DFT results

crystal  symmetry  system  functional  remark  result
α-alumina  R-3c, No. 167  C-C pair (C_O–C_Al), C1-symmetric defect with net charge +3  PBEsol at r²SCAN's lattice  the structure may be metastable in r2SCAN  mean C–O distance over 2 neighbors of the defect C with the shorter nearest-O distance 1.396 Å; mean bond length d_C–O over 2 bonds of the defect C whose shortest bond to O is the longer of the two 1.481 Å
monoclinic hafnium oxide  P21/c, No. 14  C interstitial defect, C1-symmetric defect with net charge +2  RPBE at r²SCAN's lattice  -  average C–O bond length over 2 bonds to the defect C 1.331 Å
monoclinic zirconia  -  C-Al pair (C_O–Al_Zr), q = +3, 3-coordinate O site, point group C1  PBEsol at r²SCAN's lattice  -  average C–O bond length over 2 bonds to the defect C 1.293 Å; average Al–O bond length over 2 bonds to the defect Al 1.854 Å
alpha-quartz SiO2  P3221  C on Si's site next to a vacancy of O, charge -2, C1 symmetry  RPBE at r²SCAN's lattice  the structure may be metastable in r2SCAN  average C–O bond length over 2 bonds to the defect C 1.449 Å
ordered Hf0.5Zr0.5O2  Pc, No. 7  Mg-C pair (Mg_Hf–C_O), polar ortho. phase, Hf and Zr (001) planes stacked alternately, O site of coordination number 3, net charge +2, C1 defect symmetry  RPBE at r²SCAN's lattice  -  average C–O bond length over 2 bonds to the defect C 1.320 Å
bixbyite indium oxide  Ia-3, No. 206  Ge-C pair (Ge_In–C_O), C1-symmetric defect with net charge +3  HSE06 at r²SCAN's lattice  -  average C–O bond length over 2 bonds to the defect C 1.277 Å